r2SCAN run on reconstructed clean m-HfO₂(001) surface, subsequently with O exchanged for 2 F (11.4 per nm²), recoil ejection of HfF from the surface, kick along the outward surface normal applied to HfF as a unit, bridging ligands included, 3 Hf-O, 3 Hf-F and 1 F-Hf surface bonds, Hf 1.41 Å beneath the topmost atom, 1.06 nm² supercell, T = 0 K finished: average Bader charge on the bonded F neighbours prior to recoil = -0.74 e, average Bader charge on the bonded Hf neighbours prior to recoil = 2.73 e, average Bader charge on the bonded O neighbours prior to recoil = -1.26 e